First-principles data

1. monoclinic In2Ge2O7: mBJ orientationally averaged effective hole mass (harmonic average) 1.998 m_e